{"compound": "CaRb2H4", "space_group": "I4/mmm", "method": "r2SCAN", "theoretical density [g/cm^3]": 2.41, "formation energy with respect to competing phases [meV/atom]": 3, "energy of cohesion [eV atom⁻¹]": 2.28}
{"compound": "Bi3CeSe6", "space_group": "P21/m", "method": "r²SCAN+rVV10", "theoretical density [g/cm^3]": 7.47, "energy of cohesion [eV atom⁻¹]": 3.66}
{"compound": "Zr4ScN4", "space_group": "C2/m", "method": "r2SCAN", "theoretical density [g/cm^3]": 6.46, "formation energy with respect to competing phases [meV/atom]": 22, "energy of cohesion [eV atom⁻¹]": 6.91, "DOS at EF [per eV per atom]": 0.40}
{"compound": "LaFe2Si2", "space_group": "I4/mmm", "method": "r2SCAN", "theoretical density [g/cm^3]": 5.94, "formation energy with respect to competing phases [meV/atom]": 26, "energy of cohesion [eV atom⁻¹]": 5.00, "DOS at EF [per eV per atom]": 0.53}